Calculated properties

Calculations on orthorhombic O$_{6}$Pb$_{2}$SnTi (Pmm2) ((001) biaxial strain, ε = -1.6%) with DFT (LDA) (remark: doubtful) yield a hole effective mass m$_{h}$* harmonically averaged over directions of 0.626 m_0. Calculations on zirconium nickel tin half-Heusler with DFT-PBEsol yield a lowest zone-center optical phonon frequency (negative if imaginary) of 198.9 1/cm. With revPBE, we obtain for delta-Al$_{3}$Ni$_{2}$ (P$\bar{3}$m1) a mean atomic volume of 14.1 Å³/atom. Calculations on cubic O$_{4}$SiSn (F$\bar{4}$3m) with PBE+U yield a mean atomic volume of 22.8 Å³/atom. With MEAM (force field), we obtain for trigonal CoFeMn (P3m1) a bulk modulus B$_{0}$ of 175 GPa. With DFT-PBE, we obtain for HfO2 (Pca21) (-2.4% biaxial strain in the (001) plane) a longest Hf bond length in the first coordination shell of 2.217 angstrom and an ε$_{zz}$ (z normal to the (001) plane) of 1.517 %. Calculations on W4S3Se5 (P3m1) (+1% biaxial strain in the (0001) plane) with PET-MAD-S 1.6+D3(BJ) (machine-learned potential) yield a mean atomic volume of 20.0 Å³/atom. With DFT (r2SCAN), we obtain for As2Se3 (C2/m) (+1% biaxial strain in the (100) plane) a calculated min. direct gap of 0.777 eV. Experimentally, unstrained As2Se3 (phase not stated) has a smallest direct gap of 2.2 eV (single crystal, optical absorption and photoconduction).